Simulation summary

Formula & Symmetry & Case & Functional & Remark & Result \\
\hline
bare Mo(110) & - & reaction [C6H5N]H* + Mo(NMe2)4 → [C6H5N]Mo(NMe2)3* + HNMe2 (Mo(NMe2)4 = tetrakis(dimethylamido)molybdenum) at a full inhibitor layer of aniline (bound by aniline → C6H6N* + ½ H2; 2.6 per nm²), 1.54 nm² cell & rev-vdW-DF2//r²SCAN+rVV10 & not checked against measurements & transition-state energy relative to the separated reactants 1.14 eV; activation energy E$_a$ referenced to the adsorbed state 1.81 eV; E(adsorbed products) − E(separated reactants) -0.02 eV; reaction energy between isolated reactants and isolated products 0.09 eV \\
formation of Al(CH$_3$CH(CH$_2$)CH$_3$)2Cl* and TaCl$_4$* from Al(CH$_3$CH(CH$_2$)CH$_3$)2* and TaCl$_5$* on the Al termination of Al$_3$Ta(110) & - & - & harmonic transition-state theory on r²SCAN+rVV10//rev-vdW-DF2 & the same calculation in rev-vdW-DF2 missed its lab check on barriers; a lower minimum lies just before the saddle & lg(k$_f$/s⁻¹) at 200 °C, site-normalised, unit coverages 8.9; lg(k$_f$/s⁻¹) at 300 °C, site-normalised, unit coverages 9.5; lg(k$_f$/s⁻¹) at 400 °C, site-normalised, unit coverages 9.9 \\
α-cristobalite SiO$_2$(101) with a surface Si-H density of 4.9 nm⁻² & - & reaction Si-H* + Ru(tmm)(CO)3 → Si-Ru(CO)3(tmm·H)* (Ru(tmm)(CO)3 = tricarbonyl(trimethylenemethane)ruthenium), 10 Pa gas pressure, 1.63 nm² cell & transition-state theory on HSE06-D3(BJ)//r²SCAN+rVV10 & r2SCAN+rVV10 missed its lab check on sticking probabilities; with estimated vibrations & log10 of the net rate per site in s⁻¹ at 150 °C, ignoring competing reactions -24.0; log10 of the net rate per site in s⁻¹ at 250 °C, ignoring competing reactions -19.2; log10 of the net rate per site in s⁻¹ at 350 °C, ignoring competing reactions -16.0; log10 of the net rate per site in s⁻¹ at 450 °C, ignoring competing reactions -13.6 \\
cubic BAs & - & Mo atom occupying a B lattice site, charge -1, defect conc. 1E20 cm-3, w/o free-carrier scattering & r²SCAN + T-matrix and Boltzmann transport & this method missed its lab check on dopants that give free carriers & mean phonon-defect scattering rate τ⁻¹ at a frequency of 1.5 THz 0.80 ns⁻¹; mean phonon-defect scattering rate τ⁻¹ at a frequency of 2 THz 3.6 ns⁻¹; mean phonon-defect scattering rate τ⁻¹ at a frequency of 3 THz 200 ns⁻¹; mean phonon-defect scattering rate τ⁻¹ at a frequency of 4 THz 96 ns⁻¹; mean phonon-defect scattering rate τ⁻¹ at a frequency of 6 THz 80 ns⁻¹; mean phonon-defect scattering rate τ⁻¹ at a frequency of 8 THz 43 ns⁻¹ \\
fcc-Al(111)/O/fcc-Al(111) with an interfacial O areal density of 3.2 nm⁻² & - & layers listed bottom to top, parallel close-packed rows, the two electrodes aligned & RPBE & the same calculation in r2SCAN missed its lab check; an idealized interface & minimum work of separation 1.09 J/m2 \\
reaction Ru(cymene)* → Ru(cyclo[C(CH(CH3)2)CHCHC(CH2)CHCH])* + H* on Ru(0001) & - & cymene: p-cymene & harmonic transition-state theory on RPBE//rev-vdW-DF2 & - & log₁₀ of the forward rate constant k$_f$ (s⁻¹) at 200 °C 3.1; log₁₀ of the forward rate constant k$_f$ (s⁻¹) at 300 °C 4.8; log₁₀ of the forward rate constant k$_f$ (s⁻¹) at 400 °C 6.0; lg(k$_{rev}$/s⁻¹) at 300 °C, site-normalised, unit coverages 9.2 \\
disordered RuO$_2$ layer on Ru(0001), with 3.8 OH per nm² (a model of ruthenium's native oxide) & - & reaction Hacac → C5H7O2* + H* (by C-H scission; Hacac = acetylacetone (enol)), 10 Pa gas pressure, 1.57 nm² cell & transition-state theory on rev-vdW-DF2//r²SCAN+rVV10 & this method missed its lab check on sticking probabilities; a structure isn't fully relaxed; its electronic state is in doubt; one patch of a glass that a learned potential made; the path was followed in a higher electronic state; the product can fall back, so it assumes a further step that takes 1 s; with estimated vibrations & log10 of the net rate per site in s⁻¹ at 150 °C, ignoring competing reactions -6.9; log10 of the net rate per site in s⁻¹ at 250 °C, ignoring competing reactions -8.4; log10 of the net rate per site in s⁻¹ at 350 °C, ignoring competing reactions -9.4; log10 of the net rate per site in s⁻¹ at 450 °C, ignoring competing reactions -10.2 \\
breaking of the Si-O bond in a cluster model of SiO$_2$, Si(OSiH$_3$)F$_2$-OSiH$_3$, on reaction with H$_2$F$_3$⁻ in the aqueous phase & - & with 3 extra explicit water molecules and 1 M etchant, via an associative route & PBE0-D3(BJ)/SMD//B3LYP-D4 & this method missed its lab check & effective activation Gibbs energy at 25 °C (maximum rise above the lowest preceding minimum, reactants included) 40.0 kJ/mol; log10 of the Eyring rate constant per bond (s⁻¹) at 25 °C and 1 M etchant 5.8 \\
pristine anatase TiO$_2$(101) & - & ordered monolayer of the amine C12H27N (R-NH2 → RNH2*, R = dodecyl) & BEEF-vdW on rev-vdW-DF2 geometries & not checked against measurements; a small difference, which magnifies errors & differential reaction energy per molecule from 2.58 to 3.45 molecules/nm² (negative = favorable) -1.7 eV; differential reaction energy per molecule from 3.45 to 5.17 molecules/nm² (negative = favorable) -1.1 eV \\
gas-phase dissociative electron attachment e⁻ + IrCp(CO)(NH3) → Ir(CO)(NH3) + Cp⁻ & - & - & r²SCAN-D4//ωB97X-D3(BJ) & not checked against measurements & thermochemical threshold E$_{th}$(0 K) 1.16 eV \\
cleavage of the PdF–O bond in gas-phase PdOF & - & - & B2GP-PLYP-D3(BJ)//ωB97X-D3(BJ) & not checked against measurements & BDE(0 K) 2.72 eV \\
HfO$_2$ (polar orthorhombic, No. 29) doped with Sc and Ta on 12.5% and 12.5% of the cation sites respectively & - & fully relaxed, single Hf$_{24}$Sc$_4$Ta$_4$O$_{64}$ SQS & PBEsol & - & mean static k value at fixed strain 23.5; static dielectric constant along the long a axis at fixed strain 21.1; static relative permittivity ε$_r$ along the b axis at constant strain 26.0; clamped static relative permittivity along the polar axis c 23.5 \\
O-site vacancy in 1:2 In:Zn amorphous oxide (cation atomic ratio) & - & model 7 (156 atoms/cell) & HISS + transition-state theory with r²SCAN prefactors & a learned potential made the glass; not checked against measurements; the highest saddle's energy is only estimated & activation energy for defect diffusion (charge +2, 100–400 °C) 1.23 eV; log₁₀(D₀ / cm² s⁻¹) for charge state +2, 100–400 °C -1.6 \\
porous methylated silica glass (SiCOH) containing two CH3 groups per three Si (modeled by Si$_{27}$C$_{18}$O$_{45}$H$_{54}$) & - & one CH4 molecule, closest guest–host pair H···H at 2.40 Å, in one cell's bottleneck centred 2.79 Å from the nearest atom of the glass without the guest & rev-vdW-DF2 on r²SCAN+rVV10 geometries & not checked against measurements; the glass is a bond-switching model; what the saddle joins is unconfirmed; one of the path's saddles is unconfirmed, so the barrier may be too low; a lower path may be missing; the top is approximate, as no saddle converged & permeation barrier (highest point on the lowest-barrier path through the glass, relative to the free gas) -0.11 eV; E$_a$ for diffusion (highest transition state on the easiest route through the glass vs. the most stable site) 0.17 eV \\
gas-phase dissociation Hf(NH2)(NMe2)2⁻ → Hf(NH2)(NMe2) + NMe2⁻ & - & - & ωB97M-V//ωB97X-D3(BJ) & not checked against measurements & energy change on dissociation at 0 K 3.39 eV \\
clean RuAl(110) slab & - & surface Al atom (bonded to 6 Ru and 4 Al, and to B of the adsorbate; level with the adsorbate-free surface's top heavy atom) beside intact adsorbed BH3, adsorbate coverage of 1.00 per nm² & r²SCAN ΔSCF on r²SCAN+rVV10 geometries & its lab check passed, but had no case like this; partly dissociated, with a bond stretched by over 18% & Al 2p3/2 binding energy shift relative to the substrate peak 0.28 eV; Al 2p3/2 BE shift from the substrate line (initial-state part only) 0.45 eV; final-state contribution to the Al 2p3/2 core-level shift relative to the substrate peak -0.17 eV \\
amorphous HfO$_2$ film with TiN(001) top and bottom electrodes and 5.2 × 10¹⁴ cm⁻² of extra oxygen & - & Ti atom (bonded to 1 H at 1.78 Å and 6 N at 2.05 to 2.18 Å; bonded to the added H; 2.2 Å into the electrode from the electrode's outer plane) at interstitial H (3.2 Å into the electrode from the electrode's outer plane) in a stack & PBEsol ΔSCF on r²SCAN geometries & atoms' shifts narrowly missed their lab check; one small model of the interface; the stack has a lower, rebuilt form & Ti 2p3/2 binding energy relative to the Fermi level, calibrated to one measured line 455.54 eV; Ti 2p XPS chemical shift from the mean line of the electrode interior in the defect-free stack 0.03 eV; Ti 2p initial-state shift with respect to the average binding energy in the electrode interior of the defect-free stack 0.02 eV; total minus initial-state Ti 2p core-level shift, both measured from the mean line inside the electrode in the defect-free model 0.01 eV \\
interstitial H in amorphous Ga-Zn oxide (Ga:Zn = 1:2) & - & - & HISS & a learned potential made the glass; leaves out levels buried in the valence band & σ$_{sites}$ of the occupied KS H level, charge -1 0.29 eV \\
the gas-phase dissociation CFCl2I → CFClI + Cl & - & - & r²SCAN-D4//ωB97X-D3(BJ) & not checked against measurements & BDE(0 K) 2.98 eV \\
the reaction SiH2N(CH3)2* → SiHN(CH3)2* + H* on Ni/Si-terminated NiSi(111) & - & - & r²SCAN+rVV10//rev-vdW-DF2 & the same calculation in rev-vdW-DF2 missed its lab check; the surface itself rearranges & barrier height from the adsorbed reactant to the transition state 0.54 eV \\
amorphous Al2O3 with 7.2 OH per nm² & - & reaction O-H* + MoCl5 → O-MoCl4* + HCl at a full inhibitor layer of butanoic acid (bound by nPrCOOH + OH* → C4H7O2* + H2O; 4.5 per nm²), less one molecule per cell,, 1.11 nm² cell & rev-vdW-DF2//r²SCAN+rVV10 & not checked against measurements; an unconfirmed saddle; one patch of a glass that a learned potential made; the reference layer relaxed to a lower form; the slab has a lower form & transition-state energy relative to the separated reactants 0.73 eV; activation energy E$_a$ referenced to the adsorbed state 1.93 eV; transition-state destabilization by the inhibitor (positive if raised), inhibited minus uninhibited surface at their respective best sites 1.75 eV \\
CoSi$_2$ & Fm-3m, #225 & unsupported 0.61-nm-thick nanosheet with (111) faces, made, atomic layers: 6, termination: Si on Co (both surfaces), as-cut outer layer spacing: 0.77 Å, adsorbate: Cl (ordered, top surface), coverage: 8.2 atoms/nm², temperature: 300 K, current direction: [10-1] & r²SCAN & not checked against measurements & ballistic conductance per unit width at E − E$_F$ = -0.2 eV 5.20 G₀/nm; ballistic conductance per unit width at E − E$_F$ = -0.1 eV 4.69 G₀/nm; ballistic conductance per unit width at E − E$_F$ = +0.1 eV 3.44 G₀/nm; ballistic conductance per unit width at E − E$_F$ = +0.2 eV 3.26 G₀/nm \\
orthorhombic Pca2_1 Hf$_{0.5}$Zr$_{0.5}$O$_2$ doped with Ge on 3.12% of the cation sites, with uncompensated vacancies on 3.12% of the O sites & - & stress-free, one SQS (Zr$_{16}$Hf$_{15}$GeO$_{62}$), homogeneous switching, polar layers become spacers and spacers become polar & PBEsol & not checked against measurements; another path to the same state is lower & ferroelectric switching barrier 104.3 meV per formula unit \\
2H-WSe$_2$ (P63/mmc) containing 2.0×10²¹ cm⁻³ substitutional N_Se defects (6.25% of Se sites) & - & layered bulk, periodic dopants (q = 0), undoped r2SCAN+rVV10 cell, w/o SOC & TASK on r²SCAN+rVV10 geometries & not checked against measurements; its carriers are neither clearly free nor bound & energy of the conduction valley at 0.25 of the way from K to H relative to the band edge (undoped host) 0.097 eV; change on doping in the energy of the conduction valley at 0.25 of the way from K to H relative to the band edge -0.301 eV; depth of the valence valley at K below the valence band edge (undoped host) 0.222 eV \\
Br on S's site in free-standing monolayer 1T-HfS2 & - & - & HSE06 & depends on the cell's size; a lower bound, as the guest's own compounds aren't counted; not checked against measurements & zero-charge defect formation energy, hafnium-rich growth conditions, solid Br as reference phase -2.05 eV; zero-charge defect formation energy, sulfur-rich growth conditions, solid Br as reference phase 0.61 eV \\
•Si≡C_3 centre near the polar-face 4H-SiC/SiO$_2$ interface & - & 0.8 Å into the 4H-SiC from interface 1, the Si face, (0001), of 4H-SiC against SiO2, total charge +1, reaction: Si-H → bare Si + H in a nearby bond & HISS & one path at one site in one model; a route with other bond changes is lower; an end point may not be fully relaxed; the same calculation in HSE06 missed its lab check & energy of the transition state relative to the neutral passivated site alone and a hole at the valence edge of 4H-SiC 1.92 eV \\
Rh & Fm-3m & free-standing 1.1 nm thick (111) film, 5 atomic layers, with 8 O atoms/nm² adsorbed in an ordered layer on the top face & PBEsol on rescaled r²SCAN geometries & functionals differ widely on its moments & density of states at the Fermi energy per conductor atom 1.27 states/(eV atom) \\
amorphous 4:2:3 indium-gallium-zinc oxide & - & O atom (bonded to 2 In and 2 Zn at 1.94 to 2.28 Å), pristine structure from quench run 1 & HSE06 on r²SCAN geometries & such values missed their lab check; a learned potential made the glass & ¹⁷O quadrupolar coupling constant C_Q 1.90 MHz \\
gaseous Sc(SiH3)Cl2⁻ & - & doublet, anion of: dichloro(silyl)scandium & ωB97X-D3(BJ) & - & stockholder (Hirshfeld) charge on Sc 0.19 e; net charge on the silyl ligand from Hirshfeld analysis -0.41 e; partial charge per Cl atom (Hirshfeld) -0.39 e; Sc Hirshfeld spin population 0.94; Hirshfeld spin on the silyl ligand 0.03; Hirshfeld spin population on each Cl atom 0.02 \\
an isolated pair of neutral Fe and Mo atoms & - & lowest electronic state found, classical scattering by the repulsive part of the potential, by centre-of-mass energy & scalar-relativistic MP2 & not checked against measurements; less sure, as one determinant describes the pair poorly; far from CCSD(T), as second order isn't enough & diffusion cross-section Q⁽¹⁾ at E = 100 eV 3.51 Å²; diffusion cross-section Q⁽¹⁾ at E = 300 eV 2.33 Å²; diffusion cross-section Q⁽¹⁾ at E = 1000 eV 1.35 Å²; diffusion cross-section Q⁽¹⁾ at E = 3000 eV 0.716 Å² \\
dissociation of an isolated CoCl$_2$Br molecule into CoCl$_2$ and Br⁻ upon capture of a free electron & - & - & ωB97M-V//ωB97X-D3(BJ) & not checked against measurements & thermochemical threshold E$_{th}$(0 K) -2.25 eV \\
the aqueous cleavage of the Si-Ge bond of Si(GeH3)(OH)2-GeH3 (a cluster model of SiGe) by H3PO4 & - & 3 further explicit waters, etchant at 1 mol/L, associative path & ωB97M-V/C-PCM//B3LYP-D4 & this method missed its lab check & Gibbs free energy of the reactant complex relative to the separated reactants at 25 °C 11.9 kJ/mol; ΔG‡(TS1) vs. separated reactants (Si–O formation, 25 °C) 73.6 kJ/mol; Gibbs energy change from the separated reactants to the first intermediate (adduct) at 25 °C 65.8 kJ/mol; Gibbs energy at 25 °C of the second transition state, where the silicon–germanium bond breaks, referenced to infinitely separated reactants 76.4 kJ/mol; G$_{rel}$ of intermediate 2 after bond scission and attachment of a new group to the center (25 °C, reference: separated reactants) 69.0 kJ/mol; Gibbs free energy change from the separated reactants to the product complex at 25 °C -79.3 kJ/mol \\